First-principles data

With G0W0@ωB97X-D3(BJ)//ωB97X-D3(BJ), we obtain for gaseous TiF4(thf) (name: tetrafluoro(tetrahydrofuran)titanium) (remark: not checked against measurements) a binding energy of the occupied level numbered 13 from the HOMO, degenerate sets counted once of 16.6 eV, a binding energy of the occupied level numbered 14 from the HOMO, degenerate sets counted once of 17.9 eV, a binding energy of the occupied level numbered 15 from the HOMO, degenerate sets counted once of 18.2 eV, a binding energy of the occupied level numbered 16 from the HOMO, degenerate sets counted once of 20.6 eV, a binding energy of the occupied level numbered 17 from the HOMO, degenerate sets counted once of 21.0 eV and a binding energy of the occupied level numbered 18 from the HOMO, degenerate sets counted once of 24.8 eV.